crystal & symmetry & case & method & remark & result \\
\hline
γ-TiAl & P4/mmm & Hg substituting for Al, 1 in 16 & r2SCAN+rVV10 & - & DOS near E$_{F}$ (about ±0.4 eV) 0.809 states/eV per atom \\
Ba2LaTaO6 & R-3 & Pb substituting for Ta, 1 in 4 & r2SCAN+rVV10 & doubtful: it includes the strain energy of another functional's geometry & substitution energy E$_{sub}$ 9.74 eV \\
Ca3Pd9B2Sn & P-3m1 & Zr substituting for Ca (12-fold site), 1 in 6 & mBEEF & doubtful: it includes the strain energy of another functional's geometry & substitution energy E$_{sub}$ -0.25 eV \\
tetragonal MgYScPd$_{3}$ & I4/mmm & - & MACE-MPA-0 (machine-learned potential) & - & E$_{form}$ -0.83 eV/atom \\
Nb3WC4 & R-3m & Mo substituting for W, 1 in 4 & DFT-PBEsol & - & substitution energy E$_{sub}$ -0.16 eV \\
monoclinic MgPbBr$_{4}$ & P2/m & - & rVV10 & without LO-TO splitting & highest Γ-point phonon frequency 232 1/cm \\
trigonal RuIr$_{2}$Si$_{2}$ & P$\bar{3}$m1 & - & DFT-PBEsol & - & bulk modulus B 256 GPa \\
orthorhombic MnNiS$_{4}$ & Imma & N substitutional on S (N$_{\mathrm{S}}$) (next to 2 Mn and 1 Ni), 12.5% N-doped & HISS & not the ground state; doubtful: the result may have an error that comes from the set-up or the analysis & highest spin moment of any atom 3.254 Bohr magnetons \\